{"formula": "Si-I", "case": "substitutional nitrogen dopant next to a substitutional boron dopant, spin state with total moment 0 μB for defect charge 0 and 1 μB for defect charge -1", "xc": "HSE06", "remark": "such energies were too low in their lab check", "classical (Franck-Condon) emission energy for radiative electron capture at charge 0 [eV]": 0.10, "optical ionization energy (vertical) for electron detrapping from charge -1 [eV]": 0.24, "vertical emission energy for radiative hole capture at charge state -1 [eV]": 0.90, "vertical valence-band-to-defect transition energy, initial charge 0 [eV]": 1.05}
{"formula": "m-HfO2", "case": "lanthanum-for-hafnium substitution next to a carbon-for-oxygen substitution, oxygen site having 3 hafnium neighbours, mean distance 2.08 Å, excess of spin-up over spin-down worth 1 μB at charge +2 and 2 μB at charge +1, charge +1 relaxed to a metastable form", "xc": "r2SCAN", "remark": "it has rearranged away from the named sites; one charge is never the lowest (negative U); a lower electronic state was found; the host also self-traps holes; such energies were too low in their lab check", "vertical emission energy for radiative hole capture at charge state +1 [eV]": 2.20, "vertical valence-band-to-defect transition energy, initial charge +2 [eV]": 4.17}
{"formula": "4H-SiC", "sg": "P63mc", "case": "B on C's site next to a vacancy of Si, on the hexagonal site of Si and the quasi-cubic site of C, net spin 0 μB at charge +3 and 1 μB at charge +2", "xc": "HISS", "remark": "it has rearranged away from the named sites; the spin is unsure; may be a broken-symmetry spin state; one charge is never the lowest (negative U); such values missed their lab check", "classical (Franck-Condon) emission energy for radiative electron capture at charge +3 [eV]": 2.16, "optical ionization energy (vertical) for electron detrapping from charge +2 [eV]": 3.05, "vertical emission energy for radiative hole capture at charge state +2 [eV]": 0.63, "vertical valence-band-to-defect transition energy, initial charge +3 [eV]": 1.52}
{"formula": "alpha-Al2O3", "sg": "R-3c, no. 167", "case": "nitrogen-for-oxygen substitution, spin state with total moment 1 μB for defect charge 0 and 0 μB for defect charge -1", "xc": "HSE06", "remark": "such energies were too low in their lab check", "classical (Franck-Condon) emission energy for radiative electron capture at charge 0 [eV]": 3.67, "optical ionization energy (vertical) for electron detrapping from charge -1 [eV]": 6.66, "vertical emission energy for radiative hole capture at charge state -1 [eV]": 1.46, "vertical valence-band-to-defect transition energy, initial charge 0 [eV]": 4.45}